DFT-r2SCAN run on Sr3LaNb3O12 in R3 finished: net magnetic moment μ = 0.00 Bohr magnetons per atom
DFT-HSE06 run on Mo3Zn3N in Fd-3m finished: net magnetic moment μ = 0.05 Bohr magnetons per atom
DFT-r2SCAN run on Y3AgAl3 in C2/m finished: net magnetic moment μ = 0.08 Bohr magnetons per atom
r2SCAN+U run on Ag2CuTiO4 in P2/m finished: net magnetic moment μ = 0.00 Bohr magnetons per atom
DFT-r2SCAN run on V8O in P4_2/mnm finished: net magnetic moment μ = 0.00 Bohr magnetons per atom
DFT-r2SCAN run on LaPtCuSn2 in P2_1/m finished: net magnetic moment μ = 0.00 Bohr magnetons per atom
DFT-r2SCAN run on Sc2SbTe in R-3m finished: net magnetic moment μ = 0.00 Bohr magnetons per atom
DFT-r2SCAN run on Zr2Mn3Ir in R-3m (remark: the magnetic order is undecided) finished: net magnetic moment μ = 0.41 Bohr magnetons per atom
r2SCAN+rVV10 run on tetragonal AgInS2 finished: net magnetic moment μ = 0.00 Bohr magnetons per atom
r2SCAN+rVV10 run on Rb3In2As2 in Immm finished: net magnetic moment μ = 0.00 Bohr magnetons per atom
r2SCAN+rVV10 run on Ca2MgAs2 in Cmc21 finished: net magnetic moment μ = 0.00 Bohr magnetons per atom
DFT-PBEsol run on HfTaPd6 in P4/mmm finished: net magnetic moment μ = 0.00 Bohr magnetons per atom
DFT-r2SCAN run on Ho4PtCd in F-43m (remark: 4f moments left out) finished: net magnetic moment μ = 0.00 Bohr magnetons per atom
DFT-r2SCAN run on MgZn4Se5 in Cmc21 finished: net magnetic moment μ = 0.00 Bohr magnetons per atom
DFT-r2SCAN run on Sc2Mg3Os in P4/mmm finished: net magnetic moment μ = 0.00 Bohr magnetons per atom
rev-vdW-DF2 run on GaTeCl in Pnnm finished: net magnetic moment μ = 0.00 Bohr magnetons per atom
PBE0 run on In2SiO5 in C2/c finished: net magnetic moment μ = 0.00 Bohr magnetons per atom
DFT-r2SCAN run on hexagonal MgB2 finished: net magnetic moment μ = 0.00 Bohr magnetons per atom
rev-vdW-DF2 run on Te3Se in C2/m finished: net magnetic moment μ = 0.00 Bohr magnetons per atom
DFT-r2SCAN run on Pr2GeAs in Cmcm (remark: 4f moments left out) finished: net magnetic moment μ = 0.00 Bohr magnetons per atom
DFT-r2SCAN run on MnFe5Ge3 in P-31m finished: net magnetic moment μ = 1.26 Bohr magnetons per atom
DFT-r2SCAN run on KBrO3 in R3m finished: net magnetic moment μ = 0.00 Bohr magnetons per atom
HSE06+D3 run on BaPdS2 in Cmcm finished: net magnetic moment μ = 0.00 Bohr magnetons per atom
r2SCAN+rVV10 run on Ta2Ni3S8 in Pbam finished: net magnetic moment μ = 0.00 Bohr magnetons per atom